At the HSE06 on r2SCAN+rVV10 geometries level, a substrate-free ZrO2 film with a thickness of 6 cation layers, cut parallel to the (001) plane of the polar Pca21 crystal (polar axis c, with 2 × (O replaced by NH) on each face per 27 Å² cell, faces named by its polarization as cut) (remark: not checked against measurements; the film left that phase as it relaxed, and what it became depends on the search; rough, as the bare film leaves this phase) shows an E_sub per O replaced by NH (referenced to the clean slab, NH3 consumed, H2O formed, negative if favored) of 1.016 eV.

At the one-shot HSE06 on r2SCAN+rVV10 orbitals and geometries level, a substrate-free HfO2 film with a thickness of 8 cation layers, cut parallel to the (011) plane of the polar Pca21 crystal (polar axis c, 1×2 cell, with 1 × (OH⁻ added on the positive face and H⁺ added on the negative face) per 74 Å² cell) (remark: not checked against measurements; includes the effect of the field from its faces' net charge; rough, as the bare film leaves this phase) shows a total-energy change per pair of compensating surface charges, relative to the bare film, with H2O consumed (negative if favored) of 0.738 eV.

According to r2SCAN+rVV10, a substrate-free Hf0.5Zr0.5O2 film with a thickness of 8 cation layers, cut parallel to the (001) plane of the polar Pca21 crystal (polar axis c, Hf and Zr in alternate planes, with 2 H2O taken up on each face and 1 × (H⁺ taken off on the positive face and H⁺ added on the negative face) per 26 Å² cell) (remark: not checked against measurements; rough, as the bare film leaves this phase) has a H2O adsorption energy per cell relative to the bare film (negative = favorable) of -7.308 eV.